DFT results

Calculations on nickel disilicide (Fm-3m, #225) with rSCAN yield a density of states within about 0.2 eV of the Fermi energy of 0.275 states/eV per atom and an average Fermi velocity of 6.805 10⁵ m/s.
Calculations on As1 La2 Se1 (R-3m, #166) with vdW-DF3-opt1 yield a density of states within about 0.2 eV of the Fermi energy of 0.403 states/eV per atom and an average Fermi velocity of 6.256 10⁵ m/s.
Calculations on Rh4 Ti1 Zn3 (P4/mmm, #123) (fixed Al3TiRh4 cell) with LDA yield a density of states within about 0.2 eV of the Fermi energy of 0.373 states/eV per atom.
With r2SCAN, we obtain for Al1 Mo2 N4 Zr1 (P3m1, #156) (fixed WMo2AlN4 cell) a density of states within about 0.2 eV of the Fermi energy of 0.464 states/eV per atom.
Calculations on Co2 Ta1 (Cmmm, #65) with HSE06 yield a density of states within about 0.2 eV of the Fermi energy of 0.310 states/eV per atom.
Calculations on TiTaAlN (P-6m2) with HSE06 yield a density of states within about 0.2 eV of the Fermi energy of 0.321 states/eV per atom.
With HSEsol, we obtain for V2H (C2/m) a density of states within about 0.2 eV of the Fermi energy of 0.452 states/eV per atom and an average Fermi velocity of 5.106 10⁵ m/s.
With HSE06, we obtain for Nb2 Pt1 Si2 (Immm, #71) (fixed Nb2NiSi2 cell) a density of states within about 0.2 eV of the Fermi energy of 0.254 states/eV per atom.
Calculations on Al4 Cu3 Rh1 (Cmmm, #65) with SCAN yield a density of states within about 0.2 eV of the Fermi energy of 0.200 states/eV per atom.
With HSE06, we obtain for A15 V3Sb a density of states within about 0.2 eV of the Fermi energy of 0.299 states/eV per atom.
With optB86b-vdW, we obtain for Ba2 Ca1 Cu1 Sr1 (P4/mmm, #123) a density of states within about 0.2 eV of the Fermi energy of 0.949 states/eV per atom.
With r2SCAN+rVV10, we obtain for MoHf2S6 (R-3) a density of states within about 0.2 eV of the Fermi energy of 0.353 states/eV per atom, a DOS spin polarization near E_F of 99.92 %, a G_Hill of 27.08 GPa, an E_Hill of 66.24 GPa, an elastic stiffness constant C11 of 138.4 GPa and an elastic stiffness constant C12 of 29.32 GPa.
Calculations on Pd1 Sc1 Sn1 (F-43m, #216) (fixed ScNiSn cell) with r2SCAN yield a density of states within about 0.2 eV of the Fermi energy of 0.818 states/eV per atom and an average Fermi velocity of 3.812 10⁵ m/s.
Calculations on MgHfPtZn (F-43m) (at 5 GPa) with PBEsol yield a density of states within about 0.2 eV of the Fermi energy of 0.430 states/eV per atom and an average Fermi velocity of 4.223 10⁵ m/s.
Calculations on Cu2 Sr1 Zr1 (P4/mmm, #123) with r2SCAN+SOC yield a density of states within about 0.2 eV of the Fermi energy of 0.825 states/eV per atom and an average Fermi velocity of 3.422 10⁵ m/s.
With r2SCAN, we obtain for hexagonal Sc3In (P63/mmc) a density of states within about 0.2 eV of the Fermi energy of 1.780 states/eV per atom.